Calculated properties

Q: What does RPBE give for Li3Ni3AgO8 (R-3m) (at 15 GPa)?
A: The N(E) within ~0.4 eV of EF is 0.500 states/eV per atom, the spin polarization near EF is 54.28 % and the largest local magnetic moment (spin contribution) is 0.614 μ_B.